When Y3LiNiCuAl3 (P-6) is calculated with MS0, the cell volume per atom is 19.5 Å3/atom. When Au5 Ca1 (F-43m) is calculated with DFT-r2SCAN, the cell volume per atom is 19.7 Å3/atom.